According to HSE06 on r2SCAN geometries, a Zn atom (neighbours O at 1.88, 1.89 and 1.91 Å; nearest metal Ga at 3.20 Å; 2.55 Å from the defect) at an O vacancy (charge +2; the missing O was bonded to 1 Ga and 3 Zn; nearest metals Zn at 2.3 Å, Zn at 2.4 Å, Zn at 2.6 Å, Ga at 3.0 Å and Zn at 3.4 Å) in amorphous 2:1:3 indium-gallium-zinc oxide (remark: such values missed their lab check; a learned potential made the glass) has a quadrupole coupling C_Q of ⁶⁷Zn of 51.6 MHz and a field-gradient asymmetry η of 0.34. According to HSE06 on r2SCAN geometries, an H atom (of a hydroxyl; nearest O at 0.968 and 2.68 Å; its O has Ga at 1.89 Å (which has 4 O), Ga at 1.94 Å (4 O)) at interstitial H (charge +1; as a hydroxyl; nearest metals Ga at 2.5 Å, Ga at 2.6 Å, Ga at 3.1 Å, Ga at 3.4 Å and Ga at 3.5 Å) in a-GaZnO (Ga:Zn = 5:1) (remark: such values missed their lab check, which had only other elements; a learned potential made the glass) has a quadrupole coupling C_Q of ²H of 0.293 MHz and a field-gradient asymmetry η of 0.09. According to transition-state theory on RPBE with PBEsol's prefactor, an isolated B adatom on Hf(0001) (remark: the same calculation in r2SCAN+rVV10 missed its lab check on barriers; the slab's magnetism may be an artefact) has a rate per path of hopping in the easiest direction (25 °C) of 490 s⁻¹, a rate per path of hopping in the easiest direction (100 °C) of 59000 s⁻¹, a rate per path of hopping in the easiest direction (250 °C) of 1.4e+07 s⁻¹ and a rate per path of hopping in the easiest direction (400 °C) of 3e+08 s⁻¹. According to r2SCAN on r2SCAN+rVV10 geometries, a C atom (bonded to O and W, and to O of the surface) of intact adsorbed W(CO)6 on clean monoclinic HfO2(-111) slab (coverage 0.76 × 10¹⁴ cm⁻²) (remark: less sure, as electrons probably drifted into a level that the hole pulls down) has a Bader charge of C (with the core hole, counting its charge) of 0.37 e and an adsorbate's gain of Bader electrons with the core hole (which overstates the charge transfer) of 0.70. According to DD-RSH-CAM, lanthanum on the aluminum site (LaAl) in ordered In0.5Al0.5P (#115) has a distance from the La atom to its nearest neighbour, P (charge 0) of 2.77 Å and a displacement of the La atom from the lattice site (charge 0) of 0.03 Å. According to r2SCAN, the gallium-silicon pair (GaAs–SiAs) in GaAs (Cs geometry, charge q = -1) (remark: the structure may be metastable in r2SCAN) has a mean distance from Si to 4 Ga neighbours (for the defect's Si, 64-site cell, one k-point) of 2.409 Å and a net spin moment of 0 μB. At the HSE06 level, a vacancy of O next to a vacancy of O in InGaZnO4 (P2/m) (Ga and Zn ordered in rows, charge +1, spin 1/2, on the O site with 3 In and 1 Zn at a mean 2.12 Å and the O site with 3 In and 1 Zn at a mean 2.12 Å, about C2h symmetry, nucleus: In with 4 O at 2.17 to 2.26 Å, 3.3 Å from the atom with the most spin, mean of 2 alike) (remark: this charge is never the stable one; the isotropic part lacks core polarization) shows an isotropic ¹¹⁵In hyperfine coupling a of -318 MHz and an axial ¹¹⁵In hyperfine coupling b (A∥ = a + 2b) of 30.6 MHz. According to r2SCAN, an O atom (bonded to 1 In, 1 Ga and 2 Zn; to 2 Ga and 1 Zn without the defect; 3.62 Å from the defect) at interstitial H (charge -1; as a hydroxyl; nearest metals Ga at 2.3 Å, In at 2.5 Å, Ga at 2.5 Å, In at 2.6 Å and In at 2.9 Å) in amorphous 3:2:1 indium-gallium-zinc oxide (remark: such values missed their lab check; a learned potential made the glass; metals trap two of the electrons, and in HSE06 such forms are almost never as stable as charge +1; includes a lasting rearrangement of the glass) has a quadrupole coupling C_Q of ¹⁷O of 3.14 MHz and a field-gradient asymmetry η of 0.41. At the transition-state theory on r2SCAN+rVV10 level, the etch step (*N)3Si(OH) + H2O(g) → (*N)2Si(OH)2 + *NH (H2O breaking the Si-N back bond) on amorphous Si3N4 with 4.3 NH2 and 4.3 NH per nm² (at the Si that starts bonded to O at 1.65, N at 1.74, N at 1.75 and N at 1.77 Å, whose 1.77 Å bond breaks, 1.16 nm² cell) (remark: this method missed its lab check on barriers; a lower path may exist; its edge-sharing tetrahedra may be unusually reactive; one patch of a glass that a learned potential made; one site of one small amorphous model; the surface is metastable, as it has a lower form) shows a log10 of the rate of crossing the barrier in s⁻¹ (from the gas at 1 Torr, per free site, 25 °C) of -25.5, a log10 of the rate of crossing the barrier in s⁻¹ (from the gas at 1 Torr, per free site, 250 °C) of -14.0, a log10 of the rate of crossing the barrier in s⁻¹ (from the gas at 1 Torr, per free site, 600 °C) of -7.7, a log10 of the rate constant of crossing the barrier in s⁻¹ (from the adsorbed state, 25 °C) of -24.9, a log10 of the rate constant of crossing the barrier in s⁻¹ (from the adsorbed state, 250 °C) of -9.2 and a log10 of the rate constant of crossing the barrier in s⁻¹ (from the adsorbed state, 600 °C) of -0.8. According to HISS, an As monovacancy near the interface of Al2O3-capped, In-terminated InAs(001) (8.2 Å into the InAs from interface 2, the lower cation-terminated (001) face of InAs against Al2O3, at a site bonded to 4 In) (remark: one site in one model; one charge is only metastable; includes a wider rearrangement of the stack; a charge may be bound only by the small cell; the same calculation in HSE06 missed its lab check) has a transition level above valence band of InAs (-2/-3) of 1.43 eV. According to G0W0@ωB97X-D3(BJ)//ωB97X-D3(BJ), gaseous PtO3 (name: platinum trioxide) (remark: not checked against measurements) has a binding energy of occupied level 13 (counted from the highest, with levels of like energy grouped) of 18.0 eV, a binding energy of occupied level 14 (counted from the highest, with levels of like energy grouped) of 29.7 eV, a binding energy of occupied level 15 (counted from the highest, with levels of like energy grouped) of 30.8 eV and a binding energy of occupied level 16 (counted from the highest, with levels of like energy grouped) of 31.5 eV. At the ωB97X-D3(BJ) level, the protonolysis reaction TiHBr3(g) + H2(g) → TiH2Br2(g) + HBr(g) shows a reaction entropy at 298 K and 1 bar of 33.6 J/(mol K) and a zero-point contribution to the reaction enthalpy of 1.6 kJ/mol.